DFT results

At the DFT-PBEsol level, S-site As (site 3 of 4) in RbNbS$_{3}$ [Cm] (substituted fraction x = 1/18) shows a M$_{tot}$ per cell of 1 μB and a largest on-site spin moment of 0.372 μB.
According to DFT-PBEsol, Fe$_{25}$Ir$_{2}$ [I4/mmm] (intermediate pair) (remark: doubtful: the cells may be in different spin or electronic states, so their differences needn't come from the stated change) has a pair association energy (negative favors association) of 0.029 eV.
At the PET-OMat-S (machine-learned potential) level, Ti$_{4}$ZnN$_{3}$ [P6$_{3}$/mmc] shows a formation energy of -1.4 eV per atom.
According to GAM, SnSbAs$_{2}$ [R3m] (remark: doubtful: the average over energy may be far from the value at the Fermi level itself, and can even change the other way) has a D(E) averaged from about 0.4 eV below to about 0.4 eV above E$_{F}$ of 0.423 states/eV per atom.
At the DFT-r2SCAN level, neutral At on the Ag site in Ca$_{2}$AgO$_{6}$At [R3] (40-atom cell, μ$_{i}$ = μ$_{i}$(pure element)) shows an E$_{form}$ of -1.1 eV.
At the DFT-PBEsol level, Pt$_{2}$Cu$_{3}$Al$_{2}$ (11$\bar{2}$0) [R3m] (thickness t = 5.5 Å) shows a surface energy of 1.7 J/m^2.
At the DFT-r2SCAN level, BeHg$_{2}$Te$_{3}$ [Cmc2$_{1}$] shows a CBM effective mass of 0.07 m_0.
At the optB88-vdW level, Pt$_{2}$GeSn (100) [Pmmn] (thickness t = 11.9 Å) shows a surface energy of 1.1 J/m^2.
At the PBEsol+D3(BJ) level, PbBrI (010) [Pnma] (thickness t = 11.2 Å) shows a calculated band gap of 2.5 eV.
According to DFT-HSE06, Ga substituting for Zn (site 2 of 3) in BaZn5 [Cmcm] (1 in 20) has a D(E) averaged from about 0.4 eV below to about 0.4 eV above E$_{F}$ of 0.302 states/eV per atom.
According to DFT-PBEsol, Ag substituting for Zn in ZnReF6 [R-3] (1 in 4) has an energy of substitution of 2.6 eV.
At the v2-sregTM level, Fe$_{4}$Co$_{3}$ (0001) [R$\bar{3}$m] (thickness t = 17.0 Å) shows a calculated band gap of 0.0 eV.